an interstitial O2 molecule in amorphous In-Zn oxide (In:Zn = 2:1), at a site beside a void where it rests at charge 0 as a triplet O2 molecule, with O bonded to no metal, and O bonded to no metal by r²SCAN (remark: a learned potential made the glass; not checked against measurements, and a related check on crystals missed; one site in one model; in a larger cell the conduction band may take its electrons) => (0/2-) thermodynamic transition level below the conduction band edge 0.02 eV, (-/2-) thermodynamic transition level below the conduction band edge -0.42 eV
the gas-phase ligand exchange Si(CH3)3(N(CH3)2) + SiH2Cl2 → SiCl(CH3)3 + SiH2ClN(CH3)2 by ωB97M-V//ωB97X-D3(BJ) (remark: not checked against measurements) => ΔH of reaction at 298 K -35.4 kJ mol⁻¹, Gibbs free energy change for the reaction at 100 °C and 1 bar -34.3 kJ mol⁻¹, Gibbs free energy change for the reaction at 200 °C and 1 bar -34.0 kJ mol⁻¹, Gibbs free energy change for the reaction at 300 °C and 1 bar -33.8 kJ mol⁻¹, Gibbs free energy change for the reaction at 400 °C and 1 bar -33.5 kJ mol⁻¹